| Compound | Symmetry | Case | Functional | Remark | Formation energy [eV] |
|---|---|---|---|---|---|
| potassium yttrium copper selenide K2Y4Cu4Se9 | C2/m, #12 | neutral Cu monovacancy (V_{Cu}) (5-fold site), pure-element reservoirs, 38-atom supercell | SevenNet-0 (machine-learned potential) | - | 0.00 |
| strontium lead tin telluride SrPb2SnTe4 | P4/mmm, #123 | neutral Sn antisite on the Te site (Sn_{Te}) (next to 2 Pb and 4 Sn), pure-element reservoirs, 32-atom supercell | GGA-PBEsol | - | 1.74 |
| ordered Hf0.5Zr0.5O2 | I41/a, #88 | neutral O monovacancy (V_{O}), pure-element reservoirs, 24-atom supercell | LDA | doubtful: it includes the strain energy of another functional's geometry | 6.98 |
| Ag14InSn intermetallic | P4/mmm, #123 | neutral Ar interstitial (Ar_{i}), pure-element reservoirs, 32-atom supercell | MS-B86bl | doubtful: it includes the strain energy of another functional's geometry | 7.00 |
| CaAuAl intermetallic | Pnma, #62 | neutral native Au interstitial (Au_{i}), pure-element reservoirs, 24-atom supercell | SevenNet-l3i5 (machine-learned potential) | - | 0.60 |
| ordered In0.125Ga0.375Al0.5As | C2, #5 | neutral Ga antisite on the Al site (Ga_{Al}) (site 3 of 3), pure-element reservoirs, 32-atom supercell | GGA-PBEsol | - | 0.25 |
| tin platinum sulfide Sn3Pt2S10 | P-3m1, #164 | neutral Sn antisite on the Pt site (Sn_{Pt}), pure-element reservoirs, 45-atom supercell | r2SCAN+D3(BJ) | - | -0.43 |
| Ni2Au3CuSn6 | P-3m1 | neutral Cu-on-Sn antisite (site 2 of 3), 36-atom cell, from the pure elements | SOGGA | doubtful: it includes the strain energy of another functional's geometry | 1.69 |
| LaYRu2Zn intermetallic | Imm2, #44 | neutral Y monovacancy (V_{Y}), pure-element reservoirs, 30-atom supercell | r²SCAN | - | 2.79 |
| TiPd12Sn3 intermetallic | P4/mmm, #123 | neutral Pd monovacancy (V_{Pd}) (site 5 of 5), pure-element reservoirs, 32-atom supercell | r2SCAN+D3(BJ)-ATM | doubtful: it includes the strain energy of another functional's geometry | 1.29 |
| MgZnO2 | I-42d | neutral Mg vacancy, under +0.75% of biaxial strain in the (001) plane, 32-atom cell, from the pure elements | SCAN+rVV10 | doubtful: it includes the strain energy of another functional's geometry | 8.64 |
| Ta2Nb5Rh | I4/mmm | neutral Ta vacancy, 32-atom cell, from the pure elements | r2SCAN+SOC | doubtful: it includes the strain energy of another functional's geometry | 3.36 |